Calculated properties

Compound & Space group & System & Method & Remark & Vacuum work function [eV] \\
\hline
ZnAu$_8$Hf$_2$ & Immm & (010) face, film 9.8 angstroms in thickness & r2SCAN+SOC & - & 4.87 \\
RbK2SnSb3 & Cm & (010) surface, 6.5 Å film & r2SCAN & - & 3.08 \\
TiZr$_2$C$_2$ & C2/m & (010) face, film 9.3 angstroms in thickness & HSE06 & - & 3.56 \\
GaFeMn & I4mm & (110) face, film 5.5 angstroms in thickness & PBEsol & doubtful & 4.69 \\
SnAu & Pnma & (100) face, film 8.7 angstroms in thickness & PBEsol & - & 4.35 \\
MoP & I4$_1$md & (110) face, film 6.8 angstroms in thickness & r2SCAN & - & 4.32 \\
ZrTiSe2Te2 & Pm & sheet, 1 layer & LDA & - & 5.28 \\
La2Cu3Al & P63/mmc & (10-10) surface, 14.4 Å film & vdW-DF3-opt1 & - & 2.58 \\
SrFeN2 & - & (110) film, about 9 Å thick (on the ordered crystal's own axes), with P for the outermost N & HSE06 & - & 3.11 \\
Cu$_2$Ti & Cmcm & (100) face, film 7.9 angstroms in thickness & HISS & - & 4.85 \\
Sc$_2$Ti$_2$CBi$_2$ & - & (001)-oriented slab, around 15 Å in thickness, indices relative to the ordered structure's axes, outermost Sc exchanged for Hf & PBEsol & doubtful & 3.53 \\
La2PdAl6 & P-3m1 & (10-10) surface, 10.5 Å film & r2SCAN & - & 3.01 \\
SnV$_2$ZrSe$_8$ & C2 & 2D form, 1 monolayer & vdW-DF-cx & - & 5.60 \\
Pt$_4$B & R-3m & (0001) face, film 21.0 angstroms in thickness & r2SCAN & - & 5.54 \\
Mg4AuZn3 & R-3m & (10-10) surface, 5.3 Å film & BEEF-vdW & - & 3.94 \\
Bi$_2$Pd$_4$Sr & - & (001)-oriented slab, with a thickness of about 11 Å, orientation given in the ordered crystal's own axes & r2SCAN & - & 3.87 \\
ZrSeTe & P6$_3$mc & 2D form, 5-layer & LDA & doubtful & 5.21 \\
Sn$_2$Rh$_4$YCa & P-6m2 & (11-20) face, film 8.9 angstroms in thickness & HSE12 & - & 3.84 \\
Sn$_2$Te$_3$ & R-3m & 2D form, 1 monolayer & PBEsol & doubtful & 4.86 \\
AlCo$_3$Ti$_2$ & Cmmm & (100) face, film 4.1 angstroms in thickness & r2SCAN+rVV10 & doubtful & 4.54 \\
Mo$_5$Ta$_2$ & R-3m & (0001) face, film 19.3 angstroms in thickness & r2SCAN & - & 3.94 \\
AlGaCa$_6$ & - & (100)-oriented slab, thickness ≈ 13 Å, indexed as {110} in the underlying tetragonal cell, Cd substituted for the outermost Al & HSE06 & - & 2.93 \\
Au3Cu2In & Cmmm & (010) surface, 12.9 Å film & WC & - & 4.59 \\
Fe4Co3Pd & I4/mmm & (100) surface, 3.8 Å film & HSE06 & - & 4.60 \\